First-principles data

With GGA-PBEsol, we obtain for FeNiB2 (space group Amm2) a density of states within about 0.4 eV of the Fermi level of 0.456 states/eV per atom, a spin polarisation near the Fermi level of -4.15 % and a largest spin moment on one atom of 0.887 μB.

Calculations on the point defect Pd_Au in Li2AuGe (space group F-43m) (1 of 8 replaced) with DFT-LDA (remark: doubtful: the k-mesh, or the interpolation on it, may be too coarse) yield a density of states within about 0.4 eV of the Fermi level of 0.258 states/eV per atom.

With RPBE, we obtain for the point defect P_Se in PdTeSe (space group P3m1) (25% P doping) a density of states within about 0.4 eV of the Fermi level of 0.392 states/eV per atom.

Calculations on the point defect Y_Hf in HfNbC2 (space group P4/mmm) (1 of 8 replaced) with GGA-PBEsol yield a density of states within about 0.4 eV of the Fermi level of 0.282 states/eV per atom.

Calculations on the point defect P_Sn (next to 1 Si and 3 Sn) in ordered Sn0.4Si0.6 (space group C2/m) (1 of 12 replaced) with GGA-PBEsol yield a density of states within about 0.4 eV of the Fermi level of 0.166 states/eV per atom.

With GGA-PBEsol, we obtain for the point defect Au_Sn^{0} in Au2In3Sn (space group R3m) (calculated in a cell of 24 atoms) (remark: doubtful) a density of states within about 0.4 eV of the Fermi level of 0.341 states/eV per atom.

With revPBE, we obtain for HfTiZr3N5 (space group Imm2) a density of states within about 0.4 eV of the Fermi level of 0.371 states/eV per atom and an energy of mixing from Hf2Zr3N5 and Ti2Zr3N5 in the Immm structure of 1.799 meV/atom.

Calculations on BaZrAl4Ge4 (space group P2/m) with GGA-PBEsol yield a density of states within about 0.4 eV of the Fermi level of 0.382 states/eV per atom.

With r²SCAN, we obtain for the point defect Cu_i^{0} in β-Ag2Te (calculated in a cell of 24 atoms) a density of states within about 0.4 eV of the Fermi level of 0.124 states/eV per atom.

With r²SCAN, we obtain for the point defect Re_W in ZrWS3Se (space group P3m1) (1 of 4 replaced) (remark: doubtful: the average over energy may be far from the value at the Fermi level itself, and can even change the other way) a density of states within about 0.4 eV of the Fermi level of 0.228 states/eV per atom.

With PBE+D3(BJ), we obtain for the point defect Cl_S (next to 3 Nb) in NbWS4 (space group P-6m2) (25% Cl doping) (remark: doubtful: the average over energy may be far from the value at the Fermi level itself, and can even change the other way) a density of states within about 0.4 eV of the Fermi level of 0.024 states/eV per atom.

Calculations on the point defect Co_Fe in ilmenite TiFeO3 (1 of 8 replaced) with GGA-PBEsol yield a density of states within about 0.4 eV of the Fermi level of 0.369 states/eV per atom, a spin polarisation near the Fermi level of -99.41 %, a net spin moment of the cell of 31 μB and a largest spin moment on one atom of 3.337 μB.

With GGA-PBE, we obtain for the point defect N_i^{0} in AuCu2Sn3 (space group P-1) (calculated in a cell of 24 atoms) a density of states within about 0.4 eV of the Fermi level of 0.347 states/eV per atom.

Calculations on the point defect Co_Ni^{0} in CoNiSi4 (space group P4/mmm) (calculated in a cell of 24 atoms) with vdW-DF yield a density of states within about 0.4 eV of the Fermi level of 0.224 states/eV per atom.

With DFT-LDA, we obtain for SnPb3Ge4 (space group Amm2) a density of states within about 0.4 eV of the Fermi level of 0.148 states/eV per atom and a highest zone-centre vibration of the computed cell of 219.2 cm⁻¹.

Calculations on Ti4CN3 (space group Cmmm) with optB86b-vdW yield a density of states within about 0.4 eV of the Fermi level of 0.377 states/eV per atom.